Simulation summary

r2SCAN predicts that the point defect F_{O} in rhombohedral perovskite lanthanum aluminum oxide (remark: this charge state isn't settled) has a r_min(F–Al), charge state q = 0 of 2.01 Å and a distance of the F atom from the lattice site, charge 0 of 0.11 Å.